Simulation summary

Formula; Symmetry; Functional; Remark; Result
TiMoS3Se; P3m1; GFN1-xTB (tight binding); doubtful: it relaxed to a cell whose proportions differ from the given one's by over 8%; calculated lowest direct band-gap energy E_dir 0.650 eV
monoclinic ordered In0.8Al0.2As0.6Sb0.4; No. 8; DFT (PBEsol); -; mean distance d_avg of the 4 nearest atoms from the As site 2.614 angstrom